Calculations on C on Al's site next to C on Al's site in α-Al2O3 [R-3c] (charge +3, spin 1/2, about C1 symmetry, nucleus: O with 4 Al at 1.87 to 2.05 Å, 2.47 Å from the atom with the most spin) with PBEsol on HSE06 geometries yield an isotropic hyperfine parameter a for ¹⁷O of -10.5 MHz, a ¹⁷O anisotropic HFCC A_aniso (A∥ = A_iso + 2A_aniso) of -25.3 MHz, a ¹⁷O quadrupole coupling constant of 0.97 MHz and a local spin population from Voronoi analysis of 0.157 electrons. Calculations on a substitutional palladium impurity at the gallium site (PdGa) in β-gallium(III) oxide (charge -1, spin 1, on the Ga site with 6 O at a mean 2.00 Å, about Cs symmetry, nucleus: O with 3 Ga at 1.84 to 2.03 Å and 1 Pd at 2.17 Å, 2.17 Å from the atom with the most spin, mean of 3 alike) with DD-PBE0 on HSE06 geometries yield an isotropic hyperfine parameter a for ¹⁷O of -31.9 MHz, a ¹⁷O anisotropic HFCC A_aniso (A∥ = A_iso + 2A_aniso) of -7.48 MHz, a ¹⁷O quadrupole coupling constant of -2.86 MHz and a local spin population from Voronoi analysis of 0.082 electrons. With DD-PBE0 on HSE06 geometries, we obtain for Lu on Hf's site next to interstitial Li in monoclinic HfO2 [P21/c] (charge +1, spin 1/2, about C1 symmetry, nucleus: O with 3 Hf at 2.06 to 2.14 Å, 2.65 Å from the atom with the most spin) an isotropic hyperfine parameter a for ¹⁷O of -6.25 MHz, a ¹⁷O anisotropic HFCC A_aniso (A∥ = A_iso + 2A_aniso) of -10.5 MHz, a ¹⁷O quadrupole coupling constant of 0.82 MHz and a local spin population from Voronoi analysis of 0.059 electrons. With HSE06, we obtain for the scandium–chlorine complex (ScZr–ClO) in monoclinic zirconium dioxide [P2_1/c, no. 14] (charge +1, spin 1/2, on the O site with 3 Zr at a mean 2.09 Å, about C1 symmetry, nucleus: O with 4 Zr at 2.16 to 2.27 Å, 2.82 Å from the atom with the most spin) (remark: this charge is never the stable one) an isotropic hyperfine parameter a for ¹⁷O of -4.48 MHz, a ¹⁷O anisotropic HFCC A_aniso (A∥ = A_iso + 2A_aniso) of -3.69 MHz, a ¹⁷O quadrupole coupling constant of -0.87 MHz, a η of 0.20, a local spin population from Voronoi analysis of 0.019 electrons and a spin-up minus spin-down s occupation in the atom's PAW sphere of 0.001 electrons. With HSE06, we obtain for the tungsten–nitrogen complex (WHf–NO) in HfZrO4 (HZO) [Pc, no. 7] (polar orthorhombic phase, Hf and Zr in alternate (001) planes, charge 0, spin 1/2, on the O site with 2 Hf and 1 Zr at a mean 2.11 Å, about C1 symmetry, nucleus: O with 1 W at 1.99 Å and 2 Zr at 2.06 to 2.20 Å, 1.99 Å from the atom with the most spin) an isotropic hyperfine parameter a for ¹⁷O of 0.56 MHz, a ¹⁷O anisotropic HFCC A_aniso (A∥ = A_iso + 2A_aniso) of -6.63 MHz, a ¹⁷O quadrupole coupling constant of -3.26 MHz, a η of 0.85, a local spin population from Voronoi analysis of 0.054 electrons and a local p-channel spin population (PAW-sphere projection) of 0.017 electrons. With r2SCAN on HSE06 geometries, we obtain for a substitutional chromium impurity at the lanthanum site (CrLa) in A-lanthana (charge 0, spin 3/2, about Cs symmetry, nucleus: O with 1 Cr at 1.94 Å and 3 La at 2.47 to 2.54 Å, 1.94 Å from the atom with the most spin) (remark: in a test radical the isotropic part was over 25% off the all-electron value) an isotropic hyperfine parameter a for ¹⁷O of -7.88 MHz and a ¹⁷O anisotropic HFCC A_aniso (A∥ = A_iso + 2A_aniso) of 2.40 MHz. With r2SCAN on HSE06 geometries, we obtain for the zirconium–tin complex (ZrSi–SnSi) in alpha-quartz silica (charge +1, spin 1/2, about C1 symmetry, nucleus: O with 1 Si at 1.61 Å and 1 Zr at 1.89 Å, 2.55 Å from the atom with the most spin) (remark: in a test radical the isotropic part was over 25% off the all-electron value) an isotropic hyperfine parameter a for ¹⁷O of -7.62 MHz and a ¹⁷O anisotropic HFCC A_aniso (A∥ = A_iso + 2A_aniso) of -7.83 MHz. With r2SCAN on HSE06 geometries, we obtain for a substitutional sulfur impurity at the oxygen site (SO) in ZnO (zinc oxide) (charge +1, spin 1/2, about C1 symmetry, nucleus: O with 4 Zn at 1.94 to 2.00 Å, 3.27 Å from the atom with the most spin, mean of 2 alike) (remark: this charge is never the stable one; not fully relaxed; probably depends on the cell's size; sensitive to the k-mesh; in a test radical the isotropic part was over 25% off the all-electron value) an isotropic hyperfine parameter a for ¹⁷O of -6.37 MHz and a ¹⁷O anisotropic HFCC A_aniso (A∥ = A_iso + 2A_aniso) of -7.21 MHz.